Within DFT-PBEsol, the band of the antisymmetric deformation of CH3 bonded to N (12 modes per cell) at the reacting site after the step O-H* + Mo(NMe2)4 → O-Mo(NMe2)3* + HNMe2 on α-cristobalite SiO₂(101) slab bearing 4.9 single silanols (≡Si-OH) per square nanometer of surface (cell area 1.6 nm²) (remark: not checked against measurements; the product may have lower forms) is found to have an absolute IR intensity A per cell (E-field perpendicular to the surface) of 30 km/mol.